Ti interstitial in carbon-doped oxide (SiCOH) with CH3:Si = 2:3, defect charge +2, E_F at mid-gap, mean over cells (lowest-energy site in each) by PBEsol on r2SCAN geometries (remark: not checked against measurements; the glass is a bond-switching model) => solution energy (against bulk Ti) 2.62 eV, solution energy (against a free Ti atom) -3.20 eV
a-TiO2, one triplet O2 molecule, at the minimum-energy site of one simulation cell, centre 1.99 Å from the closest atom of the guest-free glass, closest contact O···O = 2.39 Å by r2SCAN+rVV10 (remark: not checked against measurements; a learned potential made the glass; the search can miss sites where the gas takes an electron or reacts) => solution energy (from the free gas, negative if bound) 0.81 eV, zero-point correction to the solution energy 0.06 eV
interstitial Be atom in organosilicate glass (SiCOH) with 25% CH2 bridges, defect charge +1, E_F at mid-gap, mean over cells (lowest-energy site in each) by DD-PBE0 on r2SCAN geometries (remark: not checked against measurements; the glass is a bond-switching model) => solution energy (against a free Be atom) -1.86 eV
divanadium nitride (space group P-31m), Os_V center by PBEsol on r2SCAN geometries (remark: not checked against measurements) => solution energy (against bulk Os and bulk V) 2.46 eV